PBEsol run on TaSnSe2 (P63/mmc) finished: lowest zone-center optical phonon frequency (negative if imaginary) = 12.03 cm^-1
HSE06 run on (010)-oriented BiAs3Se6 surface (P2_1/m), 7.7 Å film (remark: doubtful: it includes the strain energy of another functional's geometry) finished: γ_surf = 0.12 J m⁻²
optB88-vdW run on TaWN (P31m), (10-10) surface, 4.5 Å film (remark: doubtful: it includes the strain energy of another functional's geometry) finished: γ_surf = 2.72 J m⁻²
r²SCAN run on (100)-oriented Fe2Co2Ni surface (I4mm), 7.4 Å film finished: DOS within ~0.2 eV of EF = 0.747 states/eV per atom, spin polarization around the Fermi energy = -59.31 %, maximum spin magnetic moment on a single atom = 3.105 Bohr magnetons
LDA run on V5Cr3, (110)-oriented slab, about 8 Å thick, with Ti for the outermost Cr finished: work function = 4.28 eV
r2SCAN+rVV10 run on ilmenite-type ZnTiO3, Pb-for-Ti substitution, 1 in 8 finished: energy of substitution = 7.78 eV
r2SCAN+SOC run on Ga4Al3AsSb6 (Cm), Zn-for-Ga substitution (site 3 of 4), 1 in 12 (remark: doubtful: it includes the strain energy of another functional's geometry) finished: energy of substitution = 0.50 eV
HSE06 run on Li2MgCoF6 (R3) finished: bulk modulus = 78 GPa
N12 run on (001)-oriented pyrite-type GeN2 surface (Pa-3), 4.7 Å film finished: γ_surf = 1.59 J m⁻²
HSE06 run on (0001)-oriented Mg3Ni2In2 surface (R-3m), 13.9 Å film (remark: doubtful: it includes the strain energy of another functional's geometry) finished: γ_surf = 0.93 J m⁻²
r²SCAN run on CdAl4SbAs2PSe (Pm) finished: directional harmonic mean hole mass ⟨1/mh*⟩⁻¹ = 0.329 m₀, ΔH_mix relative to CdAl4SbAs3Se (Pm) and CdAl4SbP3Se (Pm) = -0.469 meV/atom
r²SCAN run on LaAgMo2O8 (I-4) finished: heat of formation = -2.40 eV/atom